Simulation summary

Within HSE06 ΔSCF on r2SCAN geometries, a Ga atom (neighbours O at 1.88, 1.89 and 1.90 Å; H at 1.54 Å; nearest metal Ga at 3.01 Å; 1.54 Å from the defect) at an O vacancy holding two H (charge 0; as two H on metals; the missing O was bonded to 1 In, 1 Ga and 2 Zn; nearest metals Zn at 1.7 Å, Ga at 1.9 Å, Zn at 2.3 Å, In at 2.4 Å and Zn at 3.5 Å) in amorphous In-Ga-Zn-O (In:Ga:Zn = 1:3:2) (remark: not checked against measurements; a learned potential made the glass) is found to have a Ga 2p core-level binding energy shift relative to the Ga average in the defect-free film of 0.55 eV.
Within r2SCAN+rVV10, a gain peak (mostly the Si-H stretch of SiH bonded to four Si) in the infrared difference spectrum (after less before, reacting groups only, field normal to the surface, 20 cm-1 line width) of the step BH3(g) → BH2* + H* (at an adatom and the nearest rest atom (bare Si and bare Si)) on clean Si(111)-2×2 with adatoms (1.5 nm² cell) (remark: the product may have lower forms) is found to have a harmonic wavenumber of 2120 1/cm.
Within r2SCAN+rVV10, the etch step (*N)2SiF2 + H2O(g) → (*N)SiF2(OH) + *NH (H2O breaking the Si-N back bond; once the site has reacted with 1 HF; the site also has a dative bond to *NH2) on β-Si3N4(0001) with 6.0 NH2 and 6.0 NH per nm² (1.50 nm² cell) is found to have a zero-point energy contribution to the activation energy from the adsorbed state of -0.06 eV, a difference in zero-point vibrational energy between the transition state and the separated reactants of 0.04 eV, a ZPE correction to the adsorption energy before reaction of 0.1 eV and a zero-point vibrational energy correction to the reaction energy, separated reactants to product of 0.12 eV.
Within r²SCAN, an In atom (bonded to 6 O; 3.69 Å from the defect) at an O vacancy holding one H (charge +1; as H on metal; the missing O was bonded to 3 In and 1 Zn; nearest metals Zn at 2.0 Å, In at 2.2 Å, In at 2.5 Å, In at 2.5 Å and In at 3.6 Å) in amorphous In-Ga-Zn-O (In:Ga:Zn = 3:1:2) (remark: such values missed their lab check, which had only other elements; a learned potential made the glass) is found to have a C_Q (e²qQ/h) of ¹¹⁵In of 114 MHz and an electric-field-gradient (EFG) asymmetry η of 0.80.